r2SCAN predicts that Ir2NiGa (P4/mmm) has a formation energy of -0.21 eV/atom.
PET-OMAD-S (machine-learned potential) predicts that AuZnIn (F-43m, cubic) has a formation energy of -0.16 eV/atom.
HSE06 predicts that Zn3PtSn8 (Pm-3m, cubic) has a formation energy of -0.01 eV/atom.
PET-MAD-S 1.6+D3(BJ) (machine-learned potential) predicts that FrLuSe2 (R-3m) has a formation energy of -1.86 eV/atom.
PET-OMat-S (machine-learned potential) gives Ga7NAs6 (R3, rhombohedral) a formation energy of -0.29 eV/atom.
HSE06 predicts that YPdZnGe2 (I-4m2, tetragonal) has a formation energy of -0.77 eV/atom.
r2SCAN gives Ca2La2Ag2SeS5 (Cm, monoclinic) a formation energy of -1.81 eV/atom.
AM05 predicts that RbCsSe (P4/nmm, tetragonal) has a formation energy of -1.17 eV/atom.
WC predicts that YPdZn4 (R3m, rhombohedral) has a formation energy of -0.40 eV/atom.
LDA predicts that MgScIrPt (P4mm) has a formation energy of -0.92 eV/atom.
r2SCAN gives RuAs4 (P-1, triclinic) a formation energy of -0.25 eV/atom.
r2SCAN predicts that BeCd3Te4 (R3m) has a formation energy of -0.47 eV/atom.